Calculated properties

We ran PBE+D3(BJ) on BiSbTe₃ (Cm, no. 8) and found that its volume is 32.3 Å³/atom.
Experiment gives GaP0.5As0.5 (alloy, F-43m) a smallest direct gap of 2.04 eV (polycrystal, 1e+17 carriers per cm³, 300 K, electroreflectance). When CuPt-ordered Ga₂PAs ((0001)-plane biaxial strain: +1.5%) is calculated with HSE06@PBE, the computed smallest direct gap is 1.252 eV.